| crystal | space group | functional | volume per atom [Å^3/atom] |
|---|---|---|---|
| HfSe₄Sn | P2₁/m | r2SCAN+D3(BJ) | 25.9 |
| CaGa₂Ru | R3̄m | r2SCAN | 20.1 |